{"formula": "C4H3KN2O4 (010) surface", "sg": "C2/c", "case": "terminated by O over C", "xc": "r2SCAN+rVV10", "E_surf [J/m²]": 0.31}
{"formula": "Bi3PS3 (001) surface", "sg": "P21/m", "case": "terminated by S over Bi2P", "xc": "r2SCAN+rVV10", "E_surf [J/m²]": 0.36}
{"formula": "As2O5 (100) surface", "sg": "P41212", "case": "terminated by 2 O over As", "xc": "r2SCAN", "E_surf [J/m²]": 0.81}
{"formula": "Sr2In3Bi3", "sg": "Pmmm", "case": "(112) surface, ending in In over Sr2InBi3", "xc": "r2SCAN+rVV10", "E_surf [J/m²]": 0.52}
{"formula": "CaPdSn", "sg": "Pnma", "case": "(101) surface, ending in Ca over Pd, Ca and Sn", "xc": "r2SCAN", "E_surf [J/m²]": 0.76}
{"formula": "β-YF3 (001) surface", "case": "terminated by 2 F over F", "xc": "r2SCAN", "E_surf [J/m²]": 0.86}
{"formula": "Ba3P2 (001) surface", "sg": "I-42d", "case": "terminated by 2 Ba over 2 P", "xc": "r2SCAN+rVV10", "E_surf [J/m²]": 0.61}
{"formula": "HfRh4Zn2Si", "sg": "P4/mmm", "case": "(001) surface, ending in half a plane of ZnSi over 2 Rh", "xc": "r2SCAN", "E_surf [J/m²]": 2.07}
{"formula": "beta-Cu2P2O7 (11-1) surface", "case": "terminated by O over O", "xc": "r2SCAN", "E_surf [J/m²]": 0.84}
{"formula": "Ni2LaGe2 (101) surface", "sg": "I4/mmm", "case": "terminated by Ge over Ni", "xc": "r2SCAN", "E_surf [J/m²]": 1.28}
{"formula": "V3SrO7 (110) surface", "sg": "Pnma", "case": "terminated by O over V", "xc": "r2SCAN+U", "E_surf [J/m²]": 0.89}
{"formula": "Mo2WV (111) surface", "sg": "Fm-3m", "case": "terminated by half a layer of V over Mo", "xc": "r2SCAN", "E_surf [J/m²]": 3.44}
{"formula": "Ru2LaGe2 (101) surface", "sg": "I4/mmm", "case": "terminated by Ge over Ru", "xc": "r2SCAN", "E_surf [J/m²]": 1.86}
{"formula": "MgCuLaS3 (100) surface", "sg": "P21/m", "case": "terminated by S over Mg", "xc": "r2SCAN", "E_surf [J/m²]": 0.58}
{"formula": "Ru2NdP2 (101) surface", "sg": "I4/mmm", "case": "terminated by P over Ru", "xc": "r2SCAN", "E_surf [J/m²]": 1.65}
{"formula": "PrVGe3", "sg": "P63/mmc", "case": "(0001) surface, ending in half a plane of V over PrGe3", "xc": "r2SCAN", "E_surf [J/m²]": 1.28}
{"formula": "pyrochlore Ru2Gd2O7 (100) surface", "case": "terminated by half a layer of Gd2Ru2 over O", "xc": "r2SCAN", "E_surf [J/m²]": 2.04}
{"formula": "EuLiSb (101) surface", "sg": "Pnma", "case": "terminated by Li over Sb", "xc": "r2SCAN+rVV10", "E_surf [J/m²]": 0.89}
{"formula": "Ni3La2 (110) surface", "sg": "Cmce", "case": "terminated by half a layer of Ni over LaNi", "xc": "r2SCAN", "E_surf [J/m²]": 1.06}
{"formula": "Ba2GeO4", "sg": "P21/c", "case": "(010) surface, ending in half a plane of Ba2O2 over Ba, 2 O, GeO, GeO, 2 O, Ba and Ba2O2", "xc": "r2SCAN", "E_surf [J/m²]": 0.73}
{"formula": "C20H44Li2N4 (10-1) surface", "sg": "P-1", "case": "terminated by H (out of C2H3) over H, H, CH, H, H, C2H2 (out of C2H3) and H", "xc": "r2SCAN+rVV10", "E_surf [J/m²]": 0.10}
{"formula": "InRhU (10-10) surface", "sg": "P-62m", "case": "terminated by U over Rh", "xc": "r2SCAN", "E_surf [J/m²]": 1.24}
{"formula": "Ru4Si3 (100) surface", "sg": "Pnma", "case": "terminated by Ru (out of Ru3Si) over Ru (out of Ru3Si), Si, half a layer of Ru2Si2, Ru2Si (out of Ru3Si), Ru2Si (out of Ru3Si) and Si", "xc": "r2SCAN", "E_surf [J/m²]": 2.52}
{"formula": "Sc6GeS4 (100) surface", "sg": "Cmcm", "case": "terminated by Sc6GeS4 over Sc6GeS4", "xc": "r2SCAN", "E_surf [J/m²]": 1.36}
{"formula": "C40 TaSi2 (10-10) surface", "sg": "P6222", "case": "terminated by half a layer of Ta over 2 Si", "xc": "r2SCAN", "E_surf [J/m²]": 2.40}
{"formula": "InRh2La2 (100) surface", "sg": "P4/mbm", "case": "terminated by half a layer of In over Rh", "xc": "r2SCAN", "E_surf [J/m²]": 0.98}
{"formula": "LaInO3", "sg": "P63/mmc", "case": "(10-11) surface, ending in half a plane of La over 2 O", "xc": "r2SCAN", "E_surf [J/m²]": 0.95}
{"formula": "NiTe2 (100) surface", "sg": "Pa-3", "case": "terminated by Te over Ni", "xc": "r2SCAN", "E_surf [J/m²]": 0.37}
{"formula": "InLaBa2Te5 (100) surface", "sg": "Cmc21", "case": "terminated by half a layer of InLaBa2Te5 over InLaBa2Te5", "xc": "r2SCAN+rVV10", "E_surf [J/m²]": 0.71}
{"formula": "V2ZnSrO7 (100) surface", "sg": "P21/c", "case": "terminated by O over O and SrZnVO2", "xc": "r2SCAN", "E_surf [J/m²]": 0.48}
{"formula": "Sn2Ni2La (101) surface", "sg": "P4/nmm", "case": "terminated by La over NiSn", "xc": "r2SCAN", "E_surf [J/m²]": 1.27}
{"formula": "Y6AuS5", "sg": "C2/m", "case": "(131) surface, ending in Y6AuS5 over Y6AuS5", "xc": "r2SCAN", "E_surf [J/m²]": 0.78}